{"formula": "holmium arsenide (HoAs)", "sg": "Fm-3m", "case": "+3% biaxial strain in (110), no Poisson relaxation", "xc": "PBEsol", "remark": "not the ground state", "calculated bandgap energy [eV]": 0.0}
{"formula": "cadmium copper phosphide (Cd₃Cu₃P₄)", "sg": "P-42m", "case": "under an applied pressure of 8 GPa", "xc": "r2SCAN", "calculated bandgap energy [eV]": 0.0}
{"formula": "In₂Al₂PAs₃", "sg": "Pm", "xc": "RPBE", "calculated bandgap energy [eV]": 1.0}
{"formula": "PdNi₃SiGe₃", "sg": "Pm", "xc": "PBEsol", "calculated bandgap energy [eV]": 0.0}